DFT results

Crystal  Symmetry  System  Method  Shortest N-W distance [Å]  Shortest N-C distance [Å]
ditungsten carbide  P-31m, trigonal  N(i) center, another low site, N takes a site of C and pushes that atom out, N next to 6 W and 1 C, host C displaced off the lattice sites, 0.23 Å from the nearest ideal C site  r²SCAN  2.08  2.57